Calculated properties

We ran MACE-MPA-0 (machine-learned potential) on In5P3As2 in I-4m2 and found that its heat of formation is -0.2 eV/atom.
When TiSiC2 in P3m1 is calculated with DFT-PBE, the heat of formation is -0.2 eV/atom.